Simulation summary

r²SCAN+rVV10 gives HfO2 + 3.12 at.% Sr (cation basis), orthorhombic Pbca, antipolar, with 1.56% of O sites empty to balance the dopant charge (clamped to the polar phase's (111) plane at +2% biaxial strain, in its own lowest orientation, one quasi-random Hf31SrO63 cell) an average volume per cation of 34.10 Å3 and an in-plane film stress, averaged over the two in-plane directions (tensile > 0) of 7.8 GPa.
RPBE predicts that Ni2Ga3 in P-3m1, trigonal (remark: not checked against measurements) has a squared Drude plasma frequency (ħω_p)² along a of 30.9 eV² and a c-axis Drude plasma energy squared of 18.4 eV².
LAK on r²SCAN geometries gives a Ga atom (neighbours O at 1.85, 1.88 and 1.90 Å; nearest metal Ga at 3.14 Å; 1.73 Å from the defect) with the most spin in its sphere at an O vacancy (charge +1; the missing O was bonded to 2 Ga and 1 Zn; nearest metals Ga at 1.7 Å, Ga at 2.2 Å, Ga at 3.1 Å, Zn at 3.3 Å and Zn at 3.4 Å) in amorphous In-Ga-Zn oxide (In:Ga:Zn = 1:1:2) (remark: not checked against measurements; a learned potential made the glass; the isotropic part lacks core polarization; this form is never the stable one in HSE06) an A_iso(⁶⁹Ga) of 1487 MHz, a smallest-magnitude ⁶⁹Ga A-tensor principal value of 1433 MHz, a ⁶⁹Ga hyperfine principal value (intermediate in magnitude) of 1435 MHz and a gallium-69 principal hyperfine parameter A of largest magnitude of 1595 MHz.
r2SCAN gives an O atom (bonded to 3 In and 1 Zn; 3.32 Å from the defect) at an O vacancy holding one H (charge +1; as H on metal; the missing O was bonded to 1 In, 1 Ga and 1 Zn; nearest metals Ga at 1.6 Å, Zn at 2.1 Å, In at 2.5 Å, Zn at 3.0 Å and In at 3.6 Å) in low-density a-InGaZnO4 (ρ = 5.24 g/cm³) (remark: such values missed their lab check; a learned potential made the glass) an oxygen-17 quadrupolar coupling C_Q of 3.57 MHz and an asymmetry ηQ of the quadrupole coupling tensor of 0.48.
PW6B95-D3(BJ)//ωB97X-D3(BJ) gives the gas-phase abstraction Ru(CH2CHCHCH2)(PhEt) + OH → Ru(cyclo[C(CH2CH2)CHCHCHCHCH])(CH2CHCHCH2) + H2O (PhEt: ethylbenzene) (remark: the same calculation in ωB97M-V missed its lab check on transition metals' reaction enthalpies) an enthalpy of reaction at 298 K of -68.0 kJ/mol.
CCSD(T)//ωB97X-D3(BJ) gives gaseous RuI4 (name: ruthenium tetraiodide) (remark: not checked against measurements; a ground state's spin is unsure; probably a little low, as the bonds to iodine come out too short) a vertical detachment energy of the anion of 4.08 eV.
HSE06 gives As_B in c-boron arsenide (in its lowest form at each charge) (remark: not checked against measurements) a formation energy relative to the unstrained crystal at -1.5% hydrostatic volume strain, charge +2, Fermi energy at the valence band edge of 236 meV, a formation energy relative to the unstrained crystal at +1.5% hydrostatic volume strain, charge +2, Fermi energy at the valence band edge of -229 meV, a change in defect formation energy at -2% biaxial strain in the (001) plane for charge state +2, with the Fermi level at the VBM of 700 meV, a change in defect formation energy at +2% biaxial strain in the (001) plane for charge state +2, with the Fermi level at the VBM of -78 meV, a strain-induced shift in formation energy for charge state q = +2 with EF at the valence band maximum, uniaxial stress along [110], ε = -1% of 257 meV and a strain-induced shift in formation energy for charge state q = +2 with EF at the valence band maximum, uniaxial stress along [110], ε = +1% of -20 meV.
PBEsol gives pseudomorphic Co on Mo(110) (remark: the same calculation in r2SCAN+rVV10 missed its lab check on wetting) a wetting energy per atom for monolayer 1 (relative to unstrained bulk metal, negative if wetting is favorable) of 0.13 eV, a film growth energy per atom for monolayer 2, referenced to the relaxed bulk metal of 0.34 eV, a film growth energy per atom for monolayer 3, referenced to the relaxed bulk metal of 0.38 eV, a Δγ = (EML/sub − E_sub − N E_bulk)/A of 0.30 J/m^2 and an Eb per atom at 1 ML vs. free atoms (positive = bound) of 5.69 eV.
transition-state theory on r²SCAN+rVV10 gives the reaction HfCl4 → HfCl3* + Cl* at a full inhibitor layer of diethyl sulfide (bound by Et2S → C4H9S* + ½ H2; 2.7 per nm²), less one molecule per cell, on bare Cu(111) surface (1.48 nm² cell, gas at 10 Pa) (remark: not checked against measurements; the inhibitors move aside, over an unknown barrier; the product can fall back, so it assumes a further step that takes 1 s; with estimated vibrations) a log10 of the site-normalized net reaction rate in s⁻¹ at 150 °C, with competing channels neglected of -0.2, a log10 of the site-normalized net reaction rate in s⁻¹ at 250 °C, with competing channels neglected of 0.0 and a log10 of the site-normalized net reaction rate in s⁻¹ at 350 °C, with competing channels neglected of -0.4.
r2SCAN gives Bi-doped monoclinic Hf0.5Zr0.5O2 (P21/c) with Bi on 12.5% of cation sites and charge-compensating vacancies on 3.12% of O sites (stress-free, one quasi-random Hf14Zr14Bi4O62 cell) (remark: not checked against measurements) a ΔE relative to the polar Pca2_1 phase of -24.2 meV per formula unit.
rev-vdW-DF2//r²SCAN+rVV10 predicts that the reaction Ga(CH3)3(g) + H* → Ga(CH3)2* + CH4(g) (exchange with a surface group; the molecule's C atom bonds to the surface group's H atom, and the rest of the molecule stays on the surface) at a surface Al atom on H/AlN(0001) (H on three top atoms in four, 1.00 nm² cell) (remark: not checked against measurements; other bonds change too; the product isn't quite the equation's) has an E(separated products) − E(separated reactants) of 0.01 eV, a reaction energy excluding product desorption (separated reactants to adsorbed products) of -0.12 eV and an energy cost of desorbing the gaseous product from the surface of 0.13 eV.
optB88-vdW//rev-vdW-DF2 gives the reaction Al(N(CH3)2)(CH3)* → Al(N(CH3)2)* + CH3* on W(110) (remark: this method puts whole depositions too far uphill) a reaction energy E_rxn, non-interacting separate adsorbates of -0.02 eV.
r²SCAN+rVV10//rev-vdW-DF2 gives CH2CH adspecies on the Al termination of CuAl2(001) (theta phase) (remark: the same calculation in rev-vdW-DF2 missed its lab check) a formation energy (reference species: CH4(g), H2(g)) of 1.48 eV.
r²SCAN ΔSCF on HSE06 geometries predicts that a Si atom (bonded to 1 O at 1.65 Å, 1 Br at 2.24 Å and 2 Si at 2.29 to 2.31 Å; bonded to the added Br; 0.8 Å into the Si from the Si/SiO2 interface at the channel's upper face) at a Si dangling bond (backed by two Si and one O) with added Br (charge 0; 0.2 Å into the Si from the Si/SiO2 interface at the channel's upper face) in a stack of HfO2/SiO2 (IL)/Si(001) (remark: atoms' shifts narrowly missed their lab check; one small model of the interface; the frozen core made Si's shifts 12% too large in test molecules) has a Si 2p binding energy shift with respect to the average in the interior of defect-free silicon of 1.61 eV.
ωB97M-V//PBE0-D3(BJ) predicts that gaseous IrCp(CO)(NH3) has a spin multiplicity of the ground state of 1.
PBE0-D3(BJ)/SMD//B3LYP-D4 predicts that Si nitride Si-N bond cleavage by F⁻ (Si(OH)F2-NHSiH3 cluster, water as solvent) (3 further explicit waters, etchant at 1 mol/L, associative path) (remark: this method missed its lab check; the change with temperature is unreliable; ωB97M-V's Si-N barriers are far below those from measured etch rates) has a per-bond log10 TST rate (rate in s⁻¹) for 1 M etchant at T = 80 °C of 3.7.
rev-vdW-DF2 gives the band of the Si-O stretch of OH bonded to Si (mixed with the bend of OH bonded to Si; motion of the slab's own bonds; 4 modes per cell) at the reacting site before the step O-H* + HfCp(NMe2)3 → O-Hf(C5H5)(NMe2)2* + HNMe2 on α-cristobalite SiO2(101) with 4.9 single silanols per nm² (1.6 nm² cell) (remark: not checked against measurements) an infrared intensity per cell for polarization perpendicular to the surface of 400 km/mol.
PBEsol ΔSCF on r²SCAN+rVV10 geometries gives a Cl atom (bonded to 3 Pt of the surface; one of 2 alike) of the adsorbed product of the step MoO2Cl* → MoO2* + Cl* (earlier: MoO2Cl2 dissociates at its bond to Cl) on pristine Pt(111) (coverage 0.94 per nm²) (remark: not checked against measurements; the program warned about the relaxation's electronic state; the product may have lower forms) a Cl 2p3/2 binding energy shift relative to Cl bonded to Mo in gas-phase MoO2Cl2 (work function of the adsorbate-free surface added) of -2.25 eV.
DD-PBE0 predicts that interstitial H in a non-crystalline In-Ga-Zn mixed oxide (In:Ga:Zn = 1:3:6 by moles of metal) (remark: a learned potential made the glass; leaves out levels buried in the valence band) has a standard deviation among sites of the filled Kohn-Sham level of hydrogen, charge state -1 of 0.19 eV.
HSE06 on r²SCAN geometries gives an O atom (bonded to 2 In, 1 Ga and 1 Zn; 2.67 Å from the defect) at interstitial H (charge -1; as a hydroxyl; nearest metals In at 2.6 Å, In at 2.7 Å, In at 2.9 Å, In at 2.9 Å and Ga at 3.2 Å) in amorphous In-Ga-Zn oxide (In:Ga:Zn = 3:2:1) (remark: such values missed their lab check; a learned potential made the glass; it may ionize in a larger cell; metals trap two of the electrons, and in HSE06 such forms are almost never as stable as charge +1) an oxygen-17 quadrupolar coupling C_Q of -3.19 MHz.
r2SCAN predicts that diffusion of the interstitial H along the Σ3 (112)[1-10] symmetric tilt grain boundary in CsCl-type IrAl (remark: not checked against measurements) has a barrier height for diffusive migration along [1-10] of 0.88 eV, a barrier height for diffusive migration along [11-1] of 1.09 eV, a lowest-direction migration energy relative to bulk of 0.31 eV and a migration barrier in the easiest direction minus the bulk's, plus the segregation energy of -0.73 eV.
transition-state theory on r²SCAN+rVV10 gives the reaction Ge2H6(g) → Ge2H5* + H* (dissociative adsorption) at neighbouring atoms of two dimers in one row (bare Ge and bare Ge) on clean Si(001)-(2×1) (2.36 nm² cell) (remark: this method missed its lab check on barriers) a log10 of the reaction rate per free site in s⁻¹ from the gas at 1 Torr and 400 °C of 3.3, a log10 of the reaction rate per free site in s⁻¹ from the gas at 1 Torr and 600 °C of 2.8, a log10 of the reaction rate per free site in s⁻¹ from the gas at 1 Torr and 800 °C of 2.5, a log10 of the reaction rate per free site in s⁻¹ from the gas at 1 Torr and 1000 °C of 2.3, a log10 of the rate coefficient in s⁻¹ for crossing the barrier out of the adsorbed state at 400 °C of 9.8 and a log10 of the rate coefficient in s⁻¹ for crossing the barrier out of the adsorbed state at 600 °C of 10.2.
r²SCAN-D4//ωB97X-D3(BJ) predicts that the gas-phase dissociative electron attachment e⁻ + Ag(allyl) → Ag⁻ + allyl (remark: not checked against measurements) has a thermochemical onset at 0 K of -0.06 eV.
HSE06 on r²SCAN geometries gives an O atom (bonded to 4 In; 3.26 Å from the defect) at interstitial H (charge -1; as H on metal; nearest metals In at 1.9 Å, In at 2.0 Å, Ga at 2.6 Å, Ga at 3.1 Å and In at 3.1 Å) in a-In–Ga–Zn–O with cation ratio In:Ga:Zn = 2:2:1 (remark: such values missed their lab check; a learned potential made the glass; usually not the lowest form at this charge) an oxygen-17 quadrupolar coupling C_Q of 2.70 MHz.
r²SCAN on r²SCAN+rVV10 geometries predicts that a vacuum-separated Hf0.5Zr0.5O2 (110) slab containing 6 cation planes and constructed from the tetragonal structure (space group P42/nmc) (indexed on a 3.6 × 3.6 × 5.2 Å cell, Hf and Zr in alternate planes, with 1 NH3 taken up on each face per 26 Å² cell) (remark: not checked against measurements; it may have no barrier to the lower form; sensitive to the arrangement of H; only metastable) has an absolute difference in E_vac between the top and bottom surfaces of 0.00 eV.
scalar-relativistic CCSD(T) predicts that a single gas-phase pair of neutral N and Sc atoms (lowest electronic state found, relative to the separate atoms) (remark: not checked against measurements; less sure, as one determinant describes the pair poorly) has a potential energy of interaction with the atoms 0.9 Å apart of 36.29 eV.
r²SCAN ΔSCF gives a Zn atom (neighbours O at 1.89, 1.94, 2.03 and 2.12 Å; nearest metal Zn at 2.99 Å) in a-In–Ga–Zn–O with cation ratio In:Ga:Zn = 4:2:3 (defect-free, quenched sample 3) (remark: not checked against measurements; a learned potential made the glass) a Zn 2p XPS binding energy shift vs. the mean over Zn atoms in the defect-free film of -0.09 eV.
ωB97X-D3(BJ) gives the gas-phase ligand exchange AlH(CH3)2 + SiH2Cl2 → AlH(CH3)Cl + SiH2ClCH3 an Al–C interatomic distance for the bond that reacts in the first reactant of 1.95 Å, a MBO of the reacting Al–C bond in reactant 1 of 1.06, an atomic charge of Al in the first reactant from Hirshfeld population analysis of 0.55 e, a reacting Si-Cl bond distance in reactant 2 of 2.04 Å, a Mayer's bond order for the reacting silicon-chlorine bond in the second-listed reactant of 1.18 and a Hirshfeld partial charge on the Si atom of the second reactant of 0.35 e.
rev-vdW-DF2 on r²SCAN+rVV10 geometries predicts that K adatom on a free-standing 1H-MoTe2 monolayer containing a single top-layer Te vacancy (remark: the same calculation in r2SCAN+rVV10 missed its lab check) has an adsorption energy at the most stable site, relative to the isolated atom (positive = bound) of 2.23 eV, an ETS − E_free atom for penetration through the sheet of 3.22 eV, a relative energy of the deepest site (zero: adatom on pristine sheet) of -1.03 eV and a relative energy of the pass-through transition state (zero: adatom on pristine sheet) of 4.43 eV.
r2SCAN predicts that a-InGaZnO_x (In:Ga:Zn = 5:1:6) (remark: a learned potential made the glass) has an ion-clamped dielectric constant of 4.39 and a density of 6.14 g/cm³.
r²SCAN+rVV10 gives a surface F atom (bonded to Hf; 0.5 Å below the adsorbate-free surface's top heavy atom) beside intact adsorbed MoO2Cl2 on fluorinated monoclinic HfO2(-111) surface (18.3 F/nm²) (coverage 0.76 per nm²) (remark: the surface is metastable, as it has a lower form; a bond of the surface opens) a bonded F–Hf distance of 1.92 Å.
CCSD(T)//ωB97X-D3(BJ) gives the SnH2⁻ + NH2 channel of dissociative attachment to SnH2(NH2) in the gas phase (remark: not checked against measurements) a thermochemical onset at 0 K of 0.88 eV.